First-principles data

Task: estimate the r²SCAN result for cubic In2Ge2O7 (indium germanate) (Fd-3m) (+2% (001) biaxial strain).
Answer: average electron effective mass 0.20 mₑ

Task: estimate the r2SCAN+D4 result for orthorhombic ordered CuAl0.5Ga0.5O2 (Imm2) (+0.5% (001) biaxial strain).
Answer: average electron effective mass 0.56 mₑ

Task: estimate the GGA-PBEsol result for monoclinic VTaO5 (P2/m) (remark: doubtful).
Answer: average electron effective mass 1.00 mₑ

Task: estimate the r²SCAN result for tetragonal ordered AlP0.8As0.2 (I-4) ((001) biaxial strain, ε∥ = -3%, ε⊥ = 0).
Answer: average electron effective mass 0.31 mₑ